Computed values

Ca1 Co4 Si4 Zr1 [C2/m] | PET-OMat-S (machine-learned potential) | bulk modulus 147 GPa